Calculated properties

amorphous SiO$_2$ film surface carrying 4.1 fluorine atoms per nm², etch step (*O)2SiF2 + Cl2(g) → (*O)SiClF2 + *OCl (Cl2 breaking the Si-O back bond; once the site has reacted with 1 HF), bonded neighbors of one Si in the initial state: F (1.56 Å), F (1.57 Å), O (1.60 Å), O (1.60 Å), lateral cell area 1.45 nm² | rev-vdW-DF2//r2SCAN+rVV10 (remark: r2SCAN+rVV10 missed its lab check on barriers; a lower path may exist; one patch of a glass that a learned potential made; one site of one small amorphous model; the surface is metastable, as it has a lower form) | intrinsic barrier from the adsorbed state: 3.01 eV | saddle-point energy relative to the separated reactants: 2.76 eV | reverse activation energy: 1.45 eV | overall activation barrier (maximum energy increase from any state to a subsequent one): 3.01 eV